According to r2SCAN+D4, the (100) surface of Cd2SSe [P4/nmm] (10.0 Å film) has a near-Fermi-level density of states (DOS, window half-width ≈ 0.2 eV) of 0.048 states/eV per atom.
At the GGA-PBEsol level, a neutral Nb vacancy in TaNbN2 [Imm2] (36-atom cell) shows a calculated energy separation between the highest filled and lowest empty states of 0.000 eV.
According to r²SCAN, the (100) surface of orthorhombic Ti$_2$Mo$_2$CN$_3$ [Imm2, orthorhombic] (t$_{film}$ = 5.7 Å) (remark: doubtful: it includes the strain energy of another functional's geometry) has a surface energy of 2.54 J m⁻².
According to revPBE+D3, a (11$\bar{2}$0) thin film of AgAl (slab thickness of about 9 Å) has a work function φ of 3.98 eV.